Calculated properties

Compound	Case	Functional	Remark	⁷¹Ga quadrupolar coupling constant C_Q [MHz]
InGaZnO₄ in the amorphous phase	Ga atom (bonded to 4 O; 3.68 Å from the defect) at interstitial H (charge -1; as H on metal; nearest metals Ga at 1.6 Å, Zn at 1.7 Å, In at 2.9 Å, Zn at 3.0 Å and Zn at 3.5 Å)	HSE06 on r2SCAN geometries	such values missed their lab check; a learned potential made the glass; usually not the lowest form at this charge; includes a lasting rearrangement of the glass	-17.8